Calculated properties

BaSr2CaO4 [Cmmm] | PBEsol | effective mass of electrons 0.53 m_0
Al4GaN5 [R-3m] | r2SCAN | effective mass of electrons 0.44 m_0